| crystal | space group | case | theory | remark | result |
|---|---|---|---|---|---|
| Al2O3/Al0.25Ga0.75N(0001) | - | Al atom (bonded to 3 N at 1.87 to 1.93 Å; 1.9 Å from the defect's centre; 3.5 Å into the Al0.25Ga0.75N from the interface at the Ga face (0001) of Al0.25Ga0.75N) at an N vacancy (charge 0; spin moment 1 μB; 4.0 Å into the Al0.25Ga0.75N from the interface at the Ga face (0001) of Al0.25Ga0.75N) in a stack | HSE06 ΔSCF | atoms' shifts narrowly missed their lab check; one small model of the interface; the glass has partly ordered; the mean of any spin-split line; includes a move of the unpaired electrons, which photoemission may not show; the frozen core made Al's shifts 12% off in test molecules | Al 2p core-level shift relative to the same atom in the defect-free structure 0.03 eV |
| α-Al2O3 | R-3c | Cl on O's site next to F on O's site, charge -2, atom: Al with 1 F at 1.78 Å, 2 O at 1.94 to 2.07 Å, 1 Al at 2.31 Å and 1 Cl at 2.48 Å, part of the defect | r2SCAN ΔSCF | such values missed their lab check, which had only other elements | binding-energy shift of the Al 2p photoemission peak from its position in the defect-free material -3.83 eV; initial-state Al 2p binding-energy shift with respect to the pristine crystal -2.99 eV; screening contribution to the Al 2p binding-energy shift with respect to the pristine crystal -0.84 eV |
| amorphous HfO2 on amorphous Al2O3 | - | Al atom (bonded to 5 O at 1.74 to 2.03 Å; 3.1 Å from the defect's centre; 0.9 Å into the amorphous Al2O3 from the interface) at an O vacancy with added H (charge +1; 0.5 Å into the amorphous HfO2 from the interface) in a stack | PBEsol ΔSCF on HSE06 geometries | atoms' shifts narrowly missed their lab check; one small model of the interface; includes a wider rearrangement of the stack; atoms move off their sites; the frozen core made Al's shifts 12% off in test molecules | ΔEB(Al 2p) referenced to the average line position inside the a-Al2O3 layer without the defect -0.26 eV; initial-state contribution to the Al 2p core-level shift relative to the mean line position inside defect-free amorphous Al2O3 -0.04 eV; final-state term in ΔEB(Al 2p), taking the interior mean of the defect-free amorphous Al2O3 as zero -0.22 eV |